Computed values

r2SCAN with HSE06 band edges run on Zn4Se3S (P-43m), S(i) defect finished: (1+/0) donor level above the valence band = 0.65 eV, (1+/0) donor level below the conduction band = 1.93 eV, (0/2-) transition level above the valence band = 2.50 eV, (0/2-) transition level below the conduction band = 0.08 eV
HSE06 run on baddeleyite (zirconia), Nb(Zr)-Sr(Zr) associate (remark: the host may rearrange around Nb_Zr–Sr_Zr(+1)) finished: (1+/1-) transition level above the valence band = 1.07 eV, (1+/1-) transition level below the conduction band = 4.14 eV
r2SCAN with HSE06 band edges run on Sr6ScAl(BO3)6 (R-3), Mg(Sc) defect (remark: further charges may be stable) finished: (0/1-) acceptor level above the valence band = 1.54 eV, (0/1-) acceptor level below the conduction band = 5.35 eV
HSE06 run on zinc oxide (F-43m), Tm(Zn) defect (remark: further charges may be stable; 4f levels left out) finished: (1+/0) donor level above the valence band = 2.37 eV, (1+/0) donor level below the conduction band = 0.03 eV
r2SCAN with HSE06 band edges run on rutile germanium dioxide (P42/mnm), Si(Ge) defect finished: (1+/0) donor level above the valence band = 0.22 eV, (1+/0) donor level below the conduction band = 3.51 eV
HSE06 run on Cd4Te3Se (P-43m), Te(Cd) defect finished: (2+/1+) double donor level above the valence band = 0.28 eV, (2+/1+) double donor level below the conduction band = 1.17 eV, (1+/0) donor level above the valence band = 0.40 eV, (1+/0) donor level below the conduction band = 1.04 eV
HSE06 run on zinc-blende SiGe (F-43m), B(Si)-Vac(Ge) associate, compositionally ordered alloy (remark: B_Si–v_Ge(-1) can rearrange into a lower defect; B_Si–v_Ge(-2) can rearrange into a lower defect) finished: (1-/2-) double acceptor level above the valence band = 0.98 eV, (1-/2-) double acceptor level below the conduction band = 0.11 eV
HSE06 run on germanium, S(Ge) defect finished: (2+/1+) double donor level above the valence band = 0.29 eV, (2+/1+) double donor level below the conduction band = 0.46 eV, (1+/0) donor level above the valence band = 0.45 eV, (1+/0) donor level below the conduction band = 0.30 eV [experimental value: Ge (Fd-3m): defect level below the conduction band 280 meV (for S, substitutional double donor, neutral state D0 (0/+)), defect level below the conduction band 590 meV, or 0.59 eV (for S, double donor, singly ionised state D+ (+/++), substitutional), defect level below the conduction band 0.3 eV (for S, donor (+/0), substitutional)]
HSE06 run on zinc-blende ZnS (F-43m), Ag on Zn's site next to Cl on S's site finished: (1+/0) donor level above the valence band = 0.19 eV, (1+/0) donor level below the conduction band = 3.18 eV
r2SCAN with HSE06 band edges run on Ca3AlN3 (P21/c), Al(Ca) defect, Wyckoff 4e, x = 0.35, y = 0.72, z = 0.8 (remark: further charges may be stable) finished: (1+/1-) transition level above the valence band = 3.09 eV, (1+/1-) transition level below the conduction band = 0.55 eV
r2SCAN+rVV10 with HSE06 band edges run on zinc telluride, N(Te) defect finished: (0/1-) acceptor level above the valence band = 0.07 eV, (0/1-) acceptor level below the conduction band = 2.25 eV
HSE06 run on Cd4BeSe5 (I-4), Be vacancy (remark: further charges may be stable) finished: (2+/0) transition level above the valence band = 0.43 eV, (2+/0) transition level below the conduction band = 1.55 eV, (0/2-) transition level above the valence band = 0.81 eV, (0/2-) transition level below the conduction band = 1.17 eV
r2SCAN+rVV10 with HSE06 band edges run on inverse perovskite Sr3GeO (Pnma), F(O) defect finished: (1+/0) donor level above the valence band = 0.73 eV, (1+/0) donor level below the conduction band = 0.01 eV
DD-RSH-CAM run on PtO2 (P63mc), O vacancy, site 2a at 0 0 0.11 finished: (0/1-) acceptor level above the valence band = 2.34 eV, (0/1-) acceptor level below the conduction band = 1.24 eV, (1-/2-) double acceptor level above the valence band = 3.20 eV, (1-/2-) double acceptor level below the conduction band = 0.38 eV
HSE06 run on magnesium selenate (Cmcm), S(O) defect, Wyckoff site 8f, x = 0, y = 0.24, z = 0.04 finished: (2+/1+) double donor level above the valence band = 2.59 eV, (2+/1+) double donor level below the conduction band = 2.75 eV, (1+/0) donor level above the valence band = 3.32 eV, (1+/0) donor level below the conduction band = 2.03 eV
r2SCAN+rVV10 with HSE06 band edges run on Ag2CdGeTe3Se (Cm), Sb(Ge) defect finished: (1+/0) donor level above the valence band = 0.39 eV, (1+/0) donor level below the conduction band = 0.25 eV, (0/1-) acceptor level above the valence band = 0.64 eV, (0/1-) acceptor level below the conduction band = 0.00 eV
r²SCAN run on bixbyite indium oxide (Ia-3), Mo(In)-Vac(In) associate (remark: the host may rearrange around Mo_In–v_In(+3)) finished: (3+/0) transition level above the valence band = 0.42 eV
r2SCAN+rVV10 with HSE06 band edges run on InAsS3 (Pnma), Vac(As) defect (remark: further charges may be stable) finished: (1+/1-) transition level above the valence band = 1.21 eV, (1+/1-) transition level below the conduction band = 0.45 eV, (1-/3-) transition level above the valence band = 1.25 eV, (1-/3-) transition level below the conduction band = 0.41 eV
r2SCAN with HSE06 band edges run on Al5As3S3 (Pmm2), S on Al's site, site 1a at 0 0 0 finished: (1+/0) donor level above the valence band = 0.75 eV, (1+/0) donor level below the conduction band = 1.56 eV, (0/1-) acceptor level above the valence band = 1.21 eV, (0/1-) acceptor level below the conduction band = 1.10 eV, (1-/3-) transition level above the valence band = 2.00 eV, (1-/3-) transition level below the conduction band = 0.31 eV
HSE06 run on CuAsO4 (C2/m), Cu vacancy finished: (2+/0) transition level above the valence band = 0.89 eV, (2+/0) transition level below the conduction band = 1.26 eV, (0/1-) acceptor level above the valence band = 2.02 eV, (0/1-) acceptor level below the conduction band = 0.12 eV
HSE06 run on HfGe2O6 (C2/c), Al(Hf) defect finished: (1+/0) donor level above the valence band = 1.24 eV, (1+/0) donor level below the conduction band = 4.72 eV, (0/1-) acceptor level above the valence band = 1.43 eV, (0/1-) acceptor level below the conduction band = 4.53 eV
HSE06 run on SrAl2O4 (P21), Mg on Al's site, site 2a at 0.29 0.66 0.81 finished: (0/1-) acceptor level above the valence band = 1.19 eV, (0/1-) acceptor level below the conduction band = 4.77 eV
HSE06 run on aluminum tantalate (I41md), Ta(i) defect finished: (0/1-) acceptor level above the valence band = 4.18 eV, (0/1-) acceptor level below the conduction band = 0.10 eV
HSE06 run on LiNbO3-type zinc metastannate, Sn(i) defect (remark: further charges may be stable) finished: (4+/3+) transition level above the valence band = 2.92 eV, (4+/3+) transition level below the conduction band = 0.22 eV, (3+/2+) triple donor level above the valence band = 3.02 eV, (3+/2+) triple donor level below the conduction band = 0.12 eV, (2+/1+) double donor level above the valence band = 3.09 eV, (2+/1+) double donor level below the conduction band = 0.05 eV